Zn$_{2}$IrY$_{8}$ (110) (space group C2/m), d$_{slab}$ = 9.6 Å
functional: r2SCAN meta-GGA
mean density of states in a window of roughly ±0.2 eV centred on E$_{F}$: 1.090 states/eV per atom

AlAu$_{2}$Zr (10$\bar{1}$0) (space group P6$_{3}$/mmc), d$_{slab}$ = 7.6 Å
functional: MS-B86bl
mean density of states in a window of roughly ±0.2 eV centred on E$_{F}$: 0.657 states/eV per atom

PdHf$_{2}$P$_{2}$ (11$\bar{2}$0) (space group P6$_{3}$/mmc), d$_{slab}$ = 7.8 Å
functional: HSE06 hybrid DFT
mean density of states in a window of roughly ±0.2 eV centred on E$_{F}$: 0.277 states/eV per atom

PdMoHf$_{2}$ (110) (space group Fm$\bar{3}$m), d$_{slab}$ = 6.9 Å
functional: DFT-LDA
mean density of states in a window of roughly ±0.2 eV centred on E$_{F}$: 0.968 states/eV per atom

BaPd2Sb2, (100) film, about 7 Å thick, with Ni for the outermost Pd
functional: r2SCAN meta-GGA
mean density of states in a window of roughly ±0.2 eV centred on E$_{F}$: 0.772 states/eV per atom

Al$_{5}$Ni$_{2}$TaTi$_{2}$ (101) (space group P4/mbm), d$_{slab}$ = 7.1 Å
functional: r2SCAN meta-GGA
mean density of states in a window of roughly ±0.2 eV centred on E$_{F}$: 0.743 states/eV per atom

Zn$_{2}$Ni$_{6}$C (111) (space group Fm$\bar{3}$m), d$_{slab}$ = 16.6 Å
functional: r²SCAN+rVV10
mean density of states in a window of roughly ±0.2 eV centred on E$_{F}$: 0.428 states/eV per atom

Ti5Ru4Ga (space group P4/mmm), (110) surface, 6.5 Å film
functional: DFT-LDA
mean density of states in a window of roughly ±0.2 eV centred on E$_{F}$: 0.941 states/eV per atom

Ag$_{2}$YBa (110) (space group P4/mmm), d$_{slab}$ = 5.3 Å
functional: MS-PBEl
mean density of states in a window of roughly ±0.2 eV centred on E$_{F}$: 1.052 states/eV per atom

InCu (100) (space group I4/m), d$_{slab}$ = 4.7 Å
functional: r2SCAN meta-GGA
mean density of states in a window of roughly ±0.2 eV centred on E$_{F}$: 0.407 states/eV per atom

GaTi$_{6}$N, (11$\bar{2}$0) thin film, ~12 Å thick, indexed on the ordered crystal's axes, outermost Ti replaced by Hf
functional: DFT-LDA
mean density of states in a window of roughly ±0.2 eV centred on E$_{F}$: 1.219 states/eV per atom

CrMgO$_{3}$ (space group R$\bar{3}$)
functional: DFT (PBEsol)
mean density of states in a window of roughly ±0.2 eV centred on E$_{F}$: 0.653 states/eV per atom
spin polarization P close to the Fermi level: 100 %
VRH shear modulus G: 77.49 GPa
polycrystalline Young's modulus (Hill): 202.6 GPa
elastic stiffness constant C$_{11}$: 301.6 GPa
elastic stiffness constant C$_{12}$: 140.6 GPa

Mn3Fe4Co2Ni (space group Pmmm), (110) surface, 8.0 Å film
functional: vdW-DF2
remark: doubtful
mean density of states in a window of roughly ±0.2 eV centred on E$_{F}$: 1.463 states/eV per atom
spin polarization P close to the Fermi level: -8.13 %
maximum spin magnetic moment on a single atom: 2.344 μB

AlNi$_{2}$Mg (110) (space group P4/mmm), d$_{slab}$ = 6.1 Å
functional: r2SCAN meta-GGA
mean density of states in a window of roughly ±0.2 eV centred on E$_{F}$: 0.597 states/eV per atom

TaZrSi (001) (space group I4/mmm), d$_{slab}$ = 14.6 Å
functional: DFT-LDA
remark: doubtful
mean density of states in a window of roughly ±0.2 eV centred on E$_{F}$: 0.617 states/eV per atom

Cu$_{3}$Pt (0001) (space group P6$_{3}$/mmc), d$_{slab}$ = 6.3 Å
functional: DFT-LDA
mean density of states in a window of roughly ±0.2 eV centred on E$_{F}$: 0.413 states/eV per atom

ordered LaAs$_{0.5}$Sb$_{0.5}$ (space group P4/mmm)
functional: PBEsol+D3(BJ)
mean density of states in a window of roughly ±0.2 eV centred on E$_{F}$: 0.112 states/eV per atom

AlAg$_{6}$ (0001) (space group R$\bar{3}$), d$_{slab}$ = 4.7 Å
functional: DFT-LDA
remark: doubtful
mean density of states in a window of roughly ±0.2 eV centred on E$_{F}$: 0.299 states/eV per atom

Y4AgAl3 (space group P4/mmm), (110) surface, 10.0 Å film
functional: r2SCAN meta-GGA
mean density of states in a window of roughly ±0.2 eV centred on E$_{F}$: 0.630 states/eV per atom

WV$_{3}$ (110) (space group Fm$\bar{3}$m), d$_{slab}$ = 4.3 Å
functional: HSE06 hybrid DFT
mean density of states in a window of roughly ±0.2 eV centred on E$_{F}$: 1.131 states/eV per atom

NiPt$_{2}$Co (11$\bar{2}$0) (space group R$\bar{3}$m), d$_{slab}$ = 4.0 Å
functional: HISS
mean density of states in a window of roughly ±0.2 eV centred on E$_{F}$: 0.238 states/eV per atom
spin polarization P close to the Fermi level: 15.52 %
maximum spin magnetic moment on a single atom: 2.524 μB

Cu$_{4}$As (space group I4/m)
functional: N12
mean density of states in a window of roughly ±0.2 eV centred on E$_{F}$: 0.282 states/eV per atom
VRH shear modulus G: 33.29 GPa
polycrystalline Young's modulus (Hill): 91.75 GPa
elastic stiffness constant C$_{11}$: 169.9 GPa
elastic stiffness constant C$_{12}$: 102.5 GPa
elastic stiffness constant C$_{13}$: 105.7 GPa

Pt$_{4}$Co$_{5}$, (110) thin film, parent-cubic {100} orientation, thickness of about 11 Å, with replacement of the outermost cobalt by nickel
functional: HSE06 hybrid DFT
mean density of states in a window of roughly ±0.2 eV centred on E$_{F}$: 0.335 states/eV per atom
spin polarization P close to the Fermi level: -31.05 %
maximum spin magnetic moment on a single atom: 2.315 μB

Ga$_{2}$AgLa$_{2}$ (100) (space group P4/mbm), d$_{slab}$ = 7.1 Å
functional: r2SCAN meta-GGA
mean density of states in a window of roughly ±0.2 eV centred on E$_{F}$: 1.065 states/eV per atom